First-principles data

m-HfO2, phosphorus replacing oxygen, charge +2, spin 1/2, on the O site with 3 Hf at a mean 2.08 Å, about C1 symmetry, nucleus: O with 4 Hf at 2.12 to 2.28 Å, 2.77 Å from the atom with the most spin by HSE06 hybrid DFT (remark: this charge is never the stable one) => oxygen-17 hyperfine interaction tensor eigenvalue closest to zero -12.1 MHz, ¹⁷O HFC principal value A_ii (second largest in magnitude) -12.2 MHz, ¹⁷O A-tensor eigenvalue of largest magnitude -29.1 MHz, core-polarization contribution to the ¹⁷O isotropic hyperfine coupling constant 4.32 MHz
quartz (SiO2) (P3221), iridium replacing silicon, charge -3, spin 1, about C1 symmetry, nucleus: O with 1 Si at 1.69 Å and 1 Ir at 1.91 Å, part of the defect, 1.91 Å from the atom with the most spin by HSE06 hybrid DFT (remark: the ground state is unsure) => oxygen-17 hyperfine interaction tensor eigenvalue closest to zero 3.66 MHz, ¹⁷O HFC principal value A_ii (second largest in magnitude) 7.48 MHz, ¹⁷O A-tensor eigenvalue of largest magnitude -38.0 MHz, core-polarization contribution to the ¹⁷O isotropic hyperfine coupling constant 12.7 MHz
α-Al2O3 (R-3c), As on O's site, charge 0, spin 1/2, about C2 symmetry, nucleus: O with 4 Al at 1.80 to 2.17 Å, 2.82 Å from the atom with the most spin, mean of 2 alike by HSE06 hybrid DFT => oxygen-17 hyperfine interaction tensor eigenvalue closest to zero -6.15 MHz, ¹⁷O HFC principal value A_ii (second largest in magnitude) -6.39 MHz, ¹⁷O A-tensor eigenvalue of largest magnitude -12.6 MHz, core-polarization contribution to the ¹⁷O isotropic hyperfine coupling constant 1.24 MHz